According to r2SCAN meta-GGA, BiHf8 [I4/mmm] has a nearest-neighbour spacing d(Hf–Hf) of 3.00 Å and a nearest-neighbour Hf–Bi distance of 3.20 Å.
According to r2SCAN meta-GGA, GaCe2LiS5 [Cmc21] has a hole effective mass along a of 18 mₑ.
At the r2SCAN meta-GGA level, A-site-ordered perovskite Ru4Cu3SrO12 shows an avg. Bader charge (Sr) of 1.61 e, an avg. Bader charge (Cu) of 1.22 e, an avg. Bader charge (Ru) of 1.80 e and an avg. Bader charge (O) of -1.04 e.
At the r2SCAN meta-GGA level, CuY2Si2 [C2/m] shows a nearest-neighbour Cu–Si distance of 2.43 Å, a nearest-neighbour spacing d(Si–Si) of 2.48 Å and a nearest-neighbour Y–Si distance of 2.93 Å.
According to r2SCAN+U, Fe15O16 [C2/m] has a valence band effective density of states N_v at 300 K of 1.2e+21 per cm³, a spacing between the uppermost valence band and the next one of like spin of 0.09 eV and a depth of the opposite-spin valence-band top below the VBM of 0.10 eV.
At the r2SCAN meta-GGA level, SnNb4B2P [P-6m2] shows a color coordinate L* of 77, a color coordinate a* of 2, a yellowness (b*) of 3 and a C* (CIELAB color) of 4.
At the r2SCAN+rVV10 level, VAt2 [P-3m1] shows a nearest-neighbour V–At distance of 2.94 Å.
At the r2SCAN meta-GGA level, Zn7Cu2Sc3 [R-3m] shows an interband ε_2 at 0.5 eV of 87, an interband ε_2 at 0.75 eV of 50, an interband ε_2 at 1 eV of 28, an interband ε_2 at 1.25 eV of 19, an interband ε_2 at 1.5 eV of 14 and an interband ε_2 at 2 eV of 8.1.
According to r2SCAN+U, K2CoSe2O6 [C2/m] has an effective mass of holes in the b direction of 9.8 mₑ and a hole effective mass along a of 13 mₑ.
At the r2SCAN meta-GGA level, Ir2Sr2O7 [Fd-3m] shows a bulk modulus B of 172 GPa.
According to r2SCAN meta-GGA, ordered LaRh2Sb0.5As1.5 [P-4m2] has a density of states at the Fermi level with spin-orbit coupling of 0.54 per eV per atom.
At the r2SCAN meta-GGA level, Ba3Ag4Sn8 [C2/m] shows a plasma frequency ω_p of 3.19 eV, an rms band velocity at the Fermi level of 6.39 ×10⁵ m/s, a ρλ of 32.4 ×10⁻¹⁶ Ω m², a minimum plasma energy ħω_p of 2.41 eV, an ω_p,max of 3.79 eV and a figure of merit ρλ along the optimal transport axis of 23.9 ×10⁻¹⁶ Ω m².